Calculated properties

Formula; System; Functional; Remark; Result
non-crystalline In–Ga–Zn oxide with [In]:[Ga]:[Zn] = 3:1:2; "O atom (bonded to 1 In and 3 Zn; 3.17 Å from the defect) at an O vacancy holding two H (charge 0; as two H on metals; the missing O was bonded to 2 In and 1 Ga; nearest metals In at 1.8 Å, Ga at 2.1 Å, In at 2.4 Å, Ga at 3.1 Å and Zn at 3.4 Å)"; r2SCAN meta-GGA; "not checked against measurements; a learned potential made the glass; includes a lasting rearrangement of the glass; with the core hole its sign may differ"; "initial-state chemical shift of the O 1s binding energy from its mean in the defect-free film 0.11 eV; defect-induced initial-state shift in the O 1s binding energy of the same atom 0.12 eV"
MoOI* → MoO* + I* on the Si-terminated (10-11) surface of hexagonal MoSi2; -; rev-vdW-DF2; -; "TS Mo···I distance (bond cleavage) 3.54 angstrom; abs(ν_imag) at the TS, rigid slab 37 cm-1; q_Bader(ads) at the TS -1.22 e; change in forward activation energy on including zero-point energy -0.01 eV"